Computed values

At the PBEsol on HSE06 geometries level, Si on Ga's site next to a vacancy of Ga in zinc-blende GaP (F-43m) (charge +1, spin 3/2, about Cs symmetry, nucleus: P with 3 Ga at 2.34 to 2.37 Å, 3.92 Å from the atom with the most spin, mean of 2 alike) (remark: the ground state is unsure; not a gapped ground state in this method; the isotropic part lacks core polarization; in a test radical the isotropic part was over 25% off the all-electron value) shows an isotropic ³¹P hyperfine coupling constant of 109 MHz and a ³¹P dipolar HFC A_dip (A∥ = A_iso + 2A_dip) of 49.4 MHz.

According to PBEsol on HSE06 geometries, Se_P–V_In in InP (charge -1, spin 1/2, about Cs symmetry, nucleus: P with 3 In at 2.55 Å, with the most spin) (remark: the isotropic part lacks core polarization; in a test radical the isotropic part was over 25% off the all-electron value) has an isotropic ³¹P hyperfine coupling constant of 226 MHz and a ³¹P dipolar HFC A_dip (A∥ = A_iso + 2A_dip) of 182 MHz.